An unsupported (110) film with a thickness of 0.62 nm, made of CoSi in P2₁3 (N = 12 layers, Si-terminated both sides, cleaved 0.58 Å above the next mixed Co/Si layer, Cl coverage 3.7 nm⁻² (ordered, top face only)) was studied in r2SCAN (remark: magnetic here, unlike the bulk, perhaps spuriously; functionals differ widely on its moments), where its maximum atomic magnetic moment equals 1.04 Bohr magnetons, its min. on-site moment μ_min (negative if antiparallel to μ_max) equals -0.03 Bohr magnetons and its Σμ_i over all atoms in the 17-atom cell equals 3.57 Bohr magnetons.

Brittle cleavage along a (10-10) sheet of Ca solutes occupying Al lattice sites in AlN in P6₃mc (wurtzite phase, Ca areal density 1.62 nm⁻², i.e. 1 per 4 in-plane primitive cells, no net charge, cleavage between atomic layers separated by 1.79 Å, mixed Al/N termination on each side) was studied in r2SCAN, where its maximum local magnetic moment at large rigid separation equals 0.49 Bohr magnetons.